Q: What does LDA+SOC give for CsKS (space group F-43m, #216) (remark: doubtful)?
A: The directional harmonic mean hole mass ⟨1/mh*⟩⁻¹ is 2.287 m_0.

Task: estimate the RPBE result for Cl3HRb4 (space group Imma, #74).
Answer: directional harmonic mean hole mass ⟨1/mh*⟩⁻¹ 2.794 m_0

Task: estimate the PBEsol result for Li2O (dilithium oxide) (space group Fm-3m, #225).
Answer: directional harmonic mean hole mass ⟨1/mh*⟩⁻¹ 1.339 m_0

Task: estimate the PBE+D2 result for MoSeTe (space group Pm, #6).
Answer: directional harmonic mean hole mass ⟨1/mh*⟩⁻¹ 1.586 m_0